{"formula": "LaYNBr3", "sg": "C2/m", "xc": "r²SCAN+rVV10", "calculated bandgap energy [eV]": 2.1}
{"formula": "Bi2TeSI2", "sg": "Pm", "xc": "hybrid DFT (HSE06)", "calculated bandgap energy [eV]": 1.9}
{"formula": "C11H15BO3", "sg": "P-1", "xc": "hybrid DFT (HSE06)", "calculated bandgap energy [eV]": 4.3}
{"formula": "PtSbAs", "sg": "P2_13", "xc": "hybrid DFT (HSE06)", "calculated bandgap energy [eV]": 0.3}